DFT results

Crystal, Space group, System, Theory, Remark, Result
Pt, -, "neutral H interstitial, 27-atom cell, μi = μi(pure element)", DFT-PBE, -, defect formation enthalpy ΔHf 0.64 eV
trigonal InAl2, No. 164, "(10-10) surface, 15.9 Å thick", DFT-PBE, -, γ_surf 0.24 J m⁻²
hexagonal Mn3Ir, No. 194, -, WC, -, density of states N(E) averaged over approximately EF ± 0.2 eV 1.063 states/eV per atom
α-WO3, No. 129, "neutral vacancy on the O sublattice (next to 1 W), supercell of 32 atoms", DFT-PBE, "doubtful: the moment doesn't fit the electron count, so bands are partly filled on this k-mesh", total magnetic moment per cell 0.605 μB; largest local spin magnetic moment μ_spin 0.169 μB
orthorhombic Co3Cu2, No. 71, "(001) surface, 6.3 Å thick", DFT-PBE, -, net magnetization 1.02 μ_B/atom
3R-CuInO2, -, "neutral vacancy on the O sublattice, supercell of 28 atoms", PBE0+D3(BJ)-ATM, -, calculated width of the largest electronic gap close to EF 2.987 eV; calculated E_LUMO − E_HOMO 2.987 eV
GaSe, -, "neutral vacancy on the Se sublattice in a sheet, supercell of 32 atoms", DFT-HSE06, doubtful, ionization potential 5.89 eV
orthorhombic Pb4SSeTe2, No. 69, "S-site Cl, 25% Cl doping", DFT-PBE, -, calculated width of the largest electronic gap close to EF 0.323 eV; calculated E_LUMO − E_HOMO 0.000 eV